Within DFT-PBEsol, the (11-20) surface of YSeH [P-6m2] (5.7 Å film) is found to have an ionisation energy of 4.34 eV.

A sheet of Ga6TeSe2S3 was studied in DFT-PBE, where its mean 2D Young's modulus equals 67.20 N/m.

Experiment gives TiSi2 (Fddd) a work function of 3.95 eV. Within DFT (LDA), the C54 TiSi2 (001) surface [Fddd] (4.3 Å film) is found to have a vacuum work function of 4.20 eV.

Within DFT-PBEsol, In1 O14 Sc3 Si4 [C2] is found to have an E_mix (ref. In2Si2O7 and Sc2Si2O7, both C2/m) of 2.512 meV atom⁻¹.

the Pd2 Pt1 (001) surface [I4/mmm] (17.8 Å film) was studied in DFT-PBEsol (remark: doubtful: it includes the strain energy of another functional's geometry), where its surface energy σ equals 1.92 J/m2.

Within PET-OMAD-S (machine-learned potential), the Ga1 In1 S3 (11-20) surface [R3c] (12.7 Å film) is found to have a surface energy σ of 0.20 J/m2.

Within DFT-PBE, Ba3 O8 Ta2 [R-3m] is found to have a cell volume per atom of 18.1 Å³/atom.

Within DFT-PBE, Cr replacing Ru (site 1 of 3) in Ir1 O8 Ru3 [Pmmm] (1 in 6) is found to have an average DOS within approximately ±0.4 eV of the Fermi level of 0.688 states/eV per atom, a total magnetic moment per cell of 0.001 Bohr magnetons and a maximum atom-resolved spin moment of 0.001 Bohr magnetons.

the B1 In2 (001) surface [Pnnm] (3.8 Å film) was studied in PBE+D4, where its vacuum work function equals 3.89 eV.

Mg replacing Cd in zinc-blende CdS [F-43m] (1 in 16) was studied in PBEsol+D3 (remark: doubtful: it includes the strain energy of another functional's geometry), where its energy of substitution equals -1.58 eV.

Within DFT-PBE, the (11-20) surface of SiGe [P3m1] (7.9 Å film, hydrogen-capped) is found to have a surface energy referenced to the bulk and molecular H2 of 0.222 J/m2.

A neutral Si-on-Mn antisite defect in Ca1 Mn1 Si1 [P4/nmm] (24-atom cell) was studied in DFT-PBEsol, where its mean radial shift ⟨Δr⟩ of the defect's first neighbours (negative if inward) equals 0.159 Å and its largest host-atom relaxation distance equals 0.185 Å.

The (11-20) surface of NiAgIn3 [P3m1] (4.6 Å film) was studied in DFT (LDA), where its average DOS within approximately ±0.2 eV of the Fermi level equals 0.588 states/eV per atom.

Within DFT-PBE, a neutral missing Se atom (6-fold site) in Mn1 Ni6 Se8 [Fm-3m] (30-atom cell) is found to have a mean radial shift ⟨Δr⟩ of the defect's first neighbours (negative if inward) of 0.049 Å and a largest host-atom relaxation distance of 0.076 Å.

Within PET-OMat-S (machine-learned potential), AlGaSbAs [Pmm2] is found to have an ω_max(Γ) of the simulation cell of 330.3 cm-1 and an E_mix (ref. Al2SbAs and Ga2SbAs, both P-4m2) of 1.503 meV atom⁻¹.

Within DFT-PBE, Bi replacing Mn in Cd1 Mn1 O2 [R-3m] (1 in 7) (remark: not the ground state) is found to have an average DOS within approximately ±0.4 eV of the Fermi level of 0.102 states/eV per atom, a spin polarisation in the vicinity of the Fermi level of -20.15 %, a total magnetic moment per cell of 29.71 Bohr magnetons and a maximum atom-resolved spin moment of 4.416 Bohr magnetons.

Within SevenNet-l3i5+D3(BJ) (machine-learned potential), Sc2YAlSi4O14 [C2] is found to have an ω_max(Γ) of the simulation cell of 1078 cm-1.

Within DFT-PBEsol, the Ga2 Te3 (11-20) surface [R-3m] (6.1 Å film) is found to have an average DOS within approximately ±0.2 eV of the Fermi level of 0.455 states/eV per atom.

Within DFT-PBEsol, the (11-20) surface of NaNbO3 [R3c] (8.1 Å film) (remark: doubtful: it includes the strain energy of another functional's geometry) is found to have a surface energy σ of 1.16 J/m2.

Within MACE-MPA-0 (machine-learned potential), the O4 Ti1 Zr1 (110) surface [Pmc2_1] (10.8 Å film) (remark: doubtful) is found to have a surface energy σ of 0.47 J/m2.

The (110) surface of zinc-blende SnC [F-43m] (5.4 Å film, hydrogen-capped) was studied in DFT-PBE, where its ionisation energy equals 4.72 eV.

Within PBE+D3(BJ), S8 Sn1 Ti3 [P-3m1] is found to have a formation enthalpy of -1.15 eV atom⁻¹.

Hf replacing Zr in C4 Ta1 Zr3 [Pm-3m] (1 in 12) was studied in DFT-PBEsol, where its average DOS within approximately ±0.4 eV of the Fermi level equals 0.238 states/eV per atom.

When undoped Ga1 In1 O3 (β-Ga2O3 type, C2/m) is measured, the band gap is 3.3 eV (approximate). Hg replacing Ga in Ga1 In1 O3 [R32] (1 in 8) was studied in DFT-PBEsol, where its calculated largest energy gap near the Fermi level equals 0.890 eV and its calculated E_LUMO − E_HOMO equals 0.000 eV.

Within DFT-PBEsol, the (111) surface of Cs2HfCl6 [Fm-3m] (11.9 Å film) is found to have an electron affinity of 2.64 eV.

Within PET-OMat-S (machine-learned potential), Te substituting for P in zinc-blende GaP [F-43m] (1 in 16) is found to have an energy of substitution of 0.71 eV.

In experiments on O5 Ta2 (phase not stated), the electron affinity is 3.3 eV. the O5 Ta2 (010) surface [Cmmm] (13.0 Å film) was studied in HSE06@PBE, where its electron affinity equals 4.03 eV.

Within DFT (LDA), the (010) surface of HfSnO4 [Cmmm] (10.2 Å film) is found to have a calculated lowest direct bandgap of 1.347 eV.

La1 Mg2 O4 Rb1 [P4/mmm] was studied in DFT-PBEsol, where its cell length a equals 4.046 Å, its lattice constant c equals 7.443 Å, its density ρ equals 4.592 g/cc, its mean distance to the closest neighbouring atom equals 2.212 Å and its average distance from Rb to its 8 nearest neighbors equals 2.999 Å.

Cd replacing Al (site 2 of 2) in Al2 Ga3 In1 N6 [P3m1] (1 in 6) was studied in DFT-r2SCAN (remark: doubtful: the moment doesn't fit the electron count, so bands are partly filled on this k-mesh), where its total magnetic moment per cell equals 0.747 Bohr magnetons and its maximum atom-resolved spin moment equals 0.175 Bohr magnetons.

A neutral missing S atom (site 7 of 8) in Mo1 Nb1 S8 W2 [P3m1] (36-atom cell) was studied in PBE+D3(BJ), where its average DOS within approximately ±0.4 eV of the Fermi level equals 0.204 states/eV per atom.

Within rSCAN, a neutral S vacancy (next to 1 Bi and 1 Sb) in BiSbS3 [C2] (30-atom cell, from the pure elements) (remark: doubtful: it includes the strain energy of another functional's geometry) is found to have a defect formation energy of 0.88 eV.